DFT results

A (10-10) film of Rb2NaRhBr6 (about 13 Å thick (on the ordered crystal's own axes)) was studied in MGGAC, where its ionization energy equals 6.07 eV.
Within hybrid DFT (HSE06), the (010) HfGeN₂O surface [Cc, #9] (film 9.3 angstroms in thickness) (remark: doubtful: the cells may differ in a second way, such as a distortion that only some of them made, so their differences needn't come from the stated change) is found to have an ionization energy of 5.13 eV.
Within DFT-PBEsol, the (100) BiCuTlCl₆ surface [C2, #5] (film 3.5 angstroms in thickness) is found to have an ionization energy of 6.22 eV.
Within DFT (r2SCAN), the (100) La₂Mg₂Sb₂N surface [I4/mmm, #139] (film 9.1 angstroms in thickness) is found to have an ionization energy of 3.35 eV.
Within DFT (r2SCAN), the (110) BiNa₂Rb surface [Fm-3m, #225] (film 14.1 angstroms in thickness) is found to have an ionization energy of 3.03 eV.
A sheet of Sn₂HfS₆ was studied in r2SCAN+rVV10, where its ionization energy equals 7.19 eV.
A (100) film of HfTiV2O8 (about 10 Å thick (on the ordered crystal's own axes)) was studied in hybrid DFT (HSE06), where its ionization energy equals 7.21 eV.
Within DFT (LDA), the (010) Ga₄InP₄As surface [Cm, #8] (film 7.9 angstroms in thickness) is found to have an ionization energy of 5.47 eV.
Within hybrid DFT (HSE06), the (10-11) RaAs₂O₆ surface [P-31m, #162] (film 3.5 angstroms in thickness) is found to have an ionization energy of 7.79 eV.
Within HSE06+D3(BJ), a sheet of VSe₂H [R3m, #160] (number of layers: 1) is found to have an ionization energy of 6.33 eV.
A sheet of W₃Ta₂S₈Se₂ [Cm, #8] (number of layers: 1) was studied in HSE06+D3(BJ), where its ionization energy equals 6.04 eV.
Within DFT (r2SCAN), the (11-20) SnCdS₂ surface [P6₃mc, #186] (film 6.0 angstroms in thickness) is found to have an ionization energy of 5.32 eV.
Within rVV10, a sheet of Cu2CrS4 [I-42m] (1 layer) is found to have an ionization energy of 5.51 eV.
Within DFT-PBEsol, the (11-20) Al₄InN₂P₃ surface [R3m, #160] (film 5.5 angstroms in thickness) is found to have an ionization energy of 5.28 eV.
the (11-20) SnPbPo₂ surface [R-3m, #166] (film 9.2 angstroms in thickness) was studied in MS0, where its ionization energy equals 4.41 eV.
The (11-20) surface of Ga4AlP5 [R3m] (7.7 Å film) was studied in HSEsol, where its ionization energy equals 5.93 eV.
Within DFT (r2SCAN), the (010) CdMg₂Se₃ surface [Cc, #9] (film 12.7 angstroms in thickness) is found to have an ionization energy of 6.44 eV.
Within GAM, the (010) α-PbO₂ surface [Pbcn, #60] (film 8.9 angstroms in thickness) is found to have an ionization energy of 7.12 eV.
Within DFT (r2SCAN), the (11-20) ScYCSe surface [R3m, #160] (film 7.1 angstroms in thickness) is found to have an ionization energy of 3.95 eV.
the (010) double perovskite PtCoLa₂O₆ surface (film 8.7 angstroms in thickness) was studied in DFT (r2SCAN), where its ionization energy equals 5.04 eV.
Within DFT-PBEsol, the (010) PdK₂S₂ surface [Cmc2₁, #36] (film 17.2 angstroms in thickness) is found to have an ionization energy of 3.14 eV.
Within hybrid DFT (HSE06), the (010) BiCaO₂Cl surface [P2₁/m, #11] (film 4.1 angstroms in thickness) is found to have an ionization energy of 6.86 eV.
Within optPBE-vdW, the (100) CrNa₂O₄ surface [I-42m, #121] (film 8.3 angstroms in thickness) is found to have an ionization energy of 7.01 eV.
Within DFT-PBEsol, the (100) SrRbSb surface [P4/nmm, #129] (film 8.4 angstroms in thickness) is found to have an ionization energy of 3.27 eV.